With AM05, we obtain for cubic elemental silver (space group Fm-3m) (+1.6% uniaxial deformation along [111], cell otherwise fixed) a basal-plane ρλ of 8.425 10⁻¹⁶ Ω m², a c-axis resistivity scaling figure of merit (ρ0λ) of 8.522 10⁻¹⁶ Ω m², a strain-induced change in total energy of 2.117 meV atom⁻¹ and a longitudinal stress in uniaxial tension (+) or compression (−) of 2.906 GPa.
Calculations on tetragonal ZrZn2Si (space group P4/mmm) with vdW-DF2 yield a basal-plane ρλ of 11.41 10⁻¹⁶ Ω m² and a c-axis resistivity scaling figure of merit (ρ0λ) of 14.66 10⁻¹⁶ Ω m².
Calculations on tetragonal BaRu2BGe2 (space group P4/mmm) with DFT-PBEsol yield a basal-plane ρλ of 19.45 10⁻¹⁶ Ω m², a c-axis resistivity scaling figure of merit (ρ0λ) of 27.42 10⁻¹⁶ Ω m², a VRH Poisson's ratio of 0.206, a polycrystalline P-wave velocity of 4.998 km/s, a transverse sound velocity vt of the polycrystalline aggregate of 3.041 km/s and a Debye temperature from elastic constants of 383.5 K.
Calculations on tetragonal CaHfSb (space group P4/nmm) with DFT-PBEsol yield a basal-plane ρλ of 20.47 10⁻¹⁶ Ω m², a c-axis resistivity scaling figure of merit (ρ0λ) of 316.5 10⁻¹⁶ Ω m², a VRH Poisson's ratio of 0.263, a polycrystalline P-wave velocity of 3.982 km/s, a transverse sound velocity vt of the polycrystalline aggregate of 2.259 km/s and a Debye temperature from elastic constants of 254.4 K.
With DFT-PBEsol, we obtain for tetragonal Pt2Pd (space group I4/mmm) a basal-plane ρλ of 4.024 10⁻¹⁶ Ω m² and a c-axis resistivity scaling figure of merit (ρ0λ) of 4.071 10⁻¹⁶ Ω m².
With DFT-PBEsol, we obtain for trigonal Hf2O (space group P-3m1) a basal-plane ρλ of 25.38 10⁻¹⁶ Ω m² and a c-axis resistivity scaling figure of merit (ρ0λ) of 10.79 10⁻¹⁶ Ω m².
With DFT-r2SCAN, we obtain for Pd3Sn (space group I4/mmm) (on the lattice of Ni3Sn) a basal-plane ρλ of 11.88 10⁻¹⁶ Ω m² and a c-axis resistivity scaling figure of merit (ρ0λ) of 6.310 10⁻¹⁶ Ω m².
Calculations on hexagonal vanadium(II) sulfide (space group P-6m2) (lattice fixed to that of TiS) with DFT-PBEsol yield a basal-plane ρλ of 12.01 10⁻¹⁶ Ω m² and a c-axis resistivity scaling figure of merit (ρ0λ) of 7.004 10⁻¹⁶ Ω m².
With DFT-r2SCAN, we obtain for hcp Cd (space group P63/mmc) (at 6 GPa) (remark: doubtful: the k-mesh, or the interpolation on it, may be too coarse) a basal-plane ρλ of 12.66 10⁻¹⁶ Ω m² and a c-axis resistivity scaling figure of merit (ρ0λ) of 7.751 10⁻¹⁶ Ω m².
Calculations on tetragonal trinickel aluminide (space group I4/mmm) with DFT-PBEsol yield a basal-plane ρλ of 9.954 10⁻¹⁶ Ω m² and a c-axis resistivity scaling figure of merit (ρ0λ) of 6.262 10⁻¹⁶ Ω m².
Calculations on fluorite-type cobalt disilicide (under biaxial strain of +2% in the (111) plane, other dimensions fixed) with DFT-r2SCAN yield a basal-plane ρλ of 9.574 10⁻¹⁶ Ω m², a c-axis resistivity scaling figure of merit (ρ0λ) of 9.501 10⁻¹⁶ Ω m², a strain-induced change in total energy of 13.88 meV atom⁻¹ and an average in-plane stress (σxx + σyy)/2 (tensile > 0) of 8.469 GPa.
With DFT-r2SCAN, we obtain for hcp aluminium a basal-plane ρλ of 5.135 10⁻¹⁶ Ω m², a c-axis resistivity scaling figure of merit (ρ0λ) of 4.597 10⁻¹⁶ Ω m² and a total energy with respect to the face-centered cubic phase of 41.73 meV atom⁻¹.
With DFT-r2SCAN, we obtain for tetragonal Y2RuAl (space group P4/mmm) a basal-plane ρλ of 15.67 10⁻¹⁶ Ω m² and a c-axis resistivity scaling figure of merit (ρ0λ) of 14.21 10⁻¹⁶ Ω m².
Calculations on tetragonal Mo2Ru3Al (space group P4/mmm) with DFT-PBEsol yield a basal-plane ρλ of 5.117 10⁻¹⁶ Ω m², a c-axis resistivity scaling figure of merit (ρ0λ) of 11.97 10⁻¹⁶ Ω m², a VRH Poisson's ratio of 0.314, a polycrystalline P-wave velocity of 6.414 km/s, a transverse sound velocity vt of the polycrystalline aggregate of 3.339 km/s and a Debye temperature from elastic constants of 461.7 K.
Calculations on trigonal Mg2Pd3Sn (space group P-3m1) with DFT-PBEsol yield a basal-plane ρλ of 9.504 10⁻¹⁶ Ω m², a c-axis resistivity scaling figure of merit (ρ0λ) of 10.38 10⁻¹⁶ Ω m², a VRH Poisson's ratio of 0.363, a polycrystalline P-wave velocity of 4.513 km/s, a transverse sound velocity vt of the polycrystalline aggregate of 2.091 km/s and a Debye temperature from elastic constants of 277.3 K.
Calculations on tetragonal Hf2TaRu (space group P4/mmm) with DFT-r2SCAN yield a basal-plane ρλ of 6.716 10⁻¹⁶ Ω m² and a c-axis resistivity scaling figure of merit (ρ0λ) of 18.66 10⁻¹⁶ Ω m².
Calculations on tetragonal Ru2Si (space group I4/mmm) (lattice fixed to that of Pt2Si) with DFT-PBEsol yield a basal-plane ρλ of 4.762 10⁻¹⁶ Ω m² and a c-axis resistivity scaling figure of merit (ρ0λ) of 5.988 10⁻¹⁶ Ω m².
With DFT-r2SCAN, we obtain for tetragonal MgSc2Hf (space group P4/mmm) a basal-plane ρλ of 13.05 10⁻¹⁶ Ω m² and a c-axis resistivity scaling figure of merit (ρ0λ) of 69.22 10⁻¹⁶ Ω m².
Calculations on tetragonal HfPS (space group P4/nmm) with DFT-PBEsol yield a basal-plane ρλ of 10.86 10⁻¹⁶ Ω m², a VRH Poisson's ratio of 0.304, a polycrystalline P-wave velocity of 5.103 km/s, a transverse sound velocity vt of the polycrystalline aggregate of 2.707 km/s and a Debye temperature from elastic constants of 356.9 K.
Calculations on rhombohedral CaPtAl2 (space group R3m) (lattice fixed to that of BaPtAl2) with DFT-PBEsol yield a basal-plane ρλ of 14.21 10⁻¹⁶ Ω m² and a c-axis resistivity scaling figure of merit (ρ0λ) of 14.37 10⁻¹⁶ Ω m².
With DFT-r2SCAN, we obtain for tetragonal YScTi (space group I4mm) (lattice fixed to that of YScZr) a basal-plane ρλ of 11.63 10⁻¹⁶ Ω m² and a c-axis resistivity scaling figure of merit (ρ0λ) of 39.19 10⁻¹⁶ Ω m².
With DFT-r2SCAN, we obtain for tetragonal Ru2CuAl (space group P4mm) (lattice fixed to that of Ag2CuAl) a basal-plane ρλ of 29.89 10⁻¹⁶ Ω m² and a c-axis resistivity scaling figure of merit (ρ0λ) of 71.11 10⁻¹⁶ Ω m².
Calculations on CaTaP2 (space group R-3m) with DFT-r2SCAN yield a basal-plane ρλ of 10.90 10⁻¹⁶ Ω m² and a c-axis resistivity scaling figure of merit (ρ0λ) of 34.13 10⁻¹⁶ Ω m².
With DFT-r2SCAN, we obtain for tetragonal Sc2PdAg (space group P4/mmm) a basal-plane ρλ of 8.021 10⁻¹⁶ Ω m² and a c-axis resistivity scaling figure of merit (ρ0λ) of 8.227 10⁻¹⁶ Ω m².
With DFT-PBEsol, we obtain for CaLa2SnO (space group P4/mmm) a basal-plane ρλ of 14.11 10⁻¹⁶ Ω m², a c-axis resistivity scaling figure of merit (ρ0λ) of 13.86 10⁻¹⁶ Ω m², a VRH Poisson's ratio of 0.282, a polycrystalline P-wave velocity of 4.369 km/s, a transverse sound velocity vt of the polycrystalline aggregate of 2.406 km/s and a Debye temperature from elastic constants of 276.8 K.
Calculations on rhombohedral BaSrPtZn (space group R3m) with DFT-PBEsol yield a basal-plane ρλ of 37.00 10⁻¹⁶ Ω m², a c-axis resistivity scaling figure of merit (ρ0λ) of 40.16 10⁻¹⁶ Ω m², a VRH Poisson's ratio of 0.331, a polycrystalline P-wave velocity of 2.421 km/s, a transverse sound velocity vt of the polycrystalline aggregate of 1.217 km/s and a Debye temperature from elastic constants of 125.8 K.
With DFT-r2SCAN, we obtain for hexagonal YRuAl (space group P-6m2) (lattice fixed to that of YRuGa) a basal-plane ρλ of 9.053 10⁻¹⁶ Ω m² and a c-axis resistivity scaling figure of merit (ρ0λ) of 24.46 10⁻¹⁶ Ω m².
With DFT-r2SCAN, we obtain for Mo2InC (space group P-6m2) a basal-plane ρλ of 9.585 10⁻¹⁶ Ω m² and a c-axis resistivity scaling figure of merit (ρ0λ) of 17.48 10⁻¹⁶ Ω m².
With r²SCAN+rVV10, we obtain for CaNiSi2 (space group R-3m) a basal-plane ρλ of 13.72 10⁻¹⁶ Ω m² and a c-axis resistivity scaling figure of merit (ρ0λ) of 22.97 10⁻¹⁶ Ω m².
With DFT-PBEsol, we obtain for tetragonal Nb3Ru (space group P4/mmm) a basal-plane ρλ of 8.852 10⁻¹⁶ Ω m² and a c-axis resistivity scaling figure of merit (ρ0λ) of 10.72 10⁻¹⁶ Ω m².
Calculations on TaRhZn2 (space group P4mm) with DFT-r2SCAN yield a basal-plane ρλ of 26.90 10⁻¹⁶ Ω m² and a c-axis resistivity scaling figure of merit (ρ0λ) of 43.09 10⁻¹⁶ Ω m².
With DFT-r2SCAN, we obtain for body-centered cubic molybdenum (+3% uniaxial deformation along [001], cell otherwise fixed) a basal-plane ρλ of 6.475 10⁻¹⁶ Ω m², a c-axis resistivity scaling figure of merit (ρ0λ) of 6.466 10⁻¹⁶ Ω m², a strain-induced change in total energy of 20.40 meV atom⁻¹ and a longitudinal stress in uniaxial tension (+) or compression (−) of 13.45 GPa.